Simulation summary

We ran PET-OMat-S (machine-learned potential) on WAlO4(100) surface in Cmmm, No. 65 (12.7 Å thick) and found that its E_surf is 2.14 J/m².

We ran DFT-HSE06 on a neutral interstitial B atom in Mn in Cmcm, No. 63 (cell size N_atoms = 24) and found that its electronic density of states near the Fermi level (within about 0.4 eV) is 0.724 states/eV per atom.